Ba5Ho8Zn4O21 (I4/m) | DFT (r2SCAN) | n(O 2p) per atom summed over filled states: 5.1 | DOS-weighted average of E − E_VBM over occupied O 2p states: -1.93 eV
BaSr2As4 (Fdd2) | r²SCAN+rVV10 shifted to the HSE06 gap | static index of refraction (electronic only): 3.17 | electronic dielectric constant: 10.0 | refractive index n (λ = 589 nm): 3.70 | long-wavelength birefringence: 0.627 | birefringence at 589 nm: 1.287 | threshold energy for direct absorption of 1 per micrometer: 1.34 eV
ZrNi4Al8 (I4/mmm) | DFT (r2SCAN) | unsigned quadrupole coupling constant (QCC) of Ni: 12.9 MHz | highest pure quadrupole resonance frequency of nickel: 6.52 MHz
Zr2PtGe2 (P4/mbm) | DFT (r2SCAN) | D(E_F): 0.57 per eV per atom
AgRhF6 (P21/c) | DFT (r2SCAN) | stiffness coefficient c44: 3.2 GPa | stiffness coefficient c55: 6.9 GPa | stiffness coefficient c66: 37.8 GPa | stiffness coefficient c15: -3.1 GPa | stiffness coefficient c25: -3.9 GPa | stiffness coefficient c35: 9.6 GPa
YTa2Al4 (I4/mmm) | DFT (r2SCAN) | absorptive part ε_2 of the interband dielectric function averaged from 800 to 2500 nm: 28
CuInTiTe3 (P21/m) | r²SCAN+rVV10 | CIE 1976 lightness: 74 | a* value: 2 | CIELAB b*: 5 | C* (CIELAB color): 5
Cu2HgMnS4 (I-42m) | DFT (r2SCAN) | magnetic moment per atom: 0.38 μ_B/atom
BaYAg2 (P4/mmm) | DFT (r2SCAN) | avg. Bader vol. (Ba): 29.8 Å3 | avg. Bader vol. (Y): 17.5 Å3 | avg. Bader vol. (Ag): 33.0 Å3
Y(OH)2F (P21/m) | DFT (r2SCAN) | formation enthalpy: -2.65 eV/atom
Fe (Cmcm) | DFT (r2SCAN) | avg. Bader vol. (Fe): 12.2 Å3
ZrCrAl6 (P4/mmm) | DFT (r2SCAN) | elastic shear modulus: 89.7 GPa | modulus of elasticity: 210 GPa | Poisson's ratio: 0.17 | ρ_calc: 3.94 g cm⁻³ | inverse volume compressibility: 105 GPa | universal elastic anisotropy index: 0.28